DFT results

* antifluorite K2PtCl6 in Fm-3m, Sr on K's site: r2SCAN+rVV10 with HSE06 band edges (remark: further charges may be stable) unpaired electrons (charge +1) 0.00, unpaired electrons (charge 0) 1